Simulation summary

Crystal	Symmetry	System	Functional	Remark	Result
Cd2Pb2SnS5	R3m	-	TASK	-	calculated direct band gap 1.500 eV
triclinic K3LuBrCl5	P1, No. 1	-	r²SCAN+D3(BJ)-ATM+SOC	-	ΔEf -2.4 eV atom⁻¹
monoclinic MgCdZnTe3	P2, No. 3	-	LDA	-	calculated band gap Eg 0.7 eV
tetragonal Ti2PdSb3	P-4m2, No. 115	at the lattice parameters of Hf2PdSb3	MACE-MPA-0 (machine-learned potential)	without LO-TO splitting	ω_max(Γ) 167 cm-1
Pb4S2SeTe	P4mm	+4.5% uniaxial strain along [100]	PET-OMAD-S (machine-learned potential)	-	E_strained − E_unstrained 6.640 meV atom⁻¹; axial stress under uniaxial loading (tensile positive) 1.688 GPa
Mn2FeSn	F-43m	-	HSE06	-	DOS within ~0.2 eV of EF 0.471 states/eV per atom; spin polarisation near the Fermi level -65.51 %; maximum local spin moment 4.281 Bohr magnetons
tetragonal ordered Mg0.75Cd0.25O	P4/nmm, No. 129	-	SevenNet-0 (machine-learned potential)	-	ΔEf -2.2 eV atom⁻¹
MgCdSe2	I41/amd	-	HSE06	-	calculated band gap Eg 1.0 eV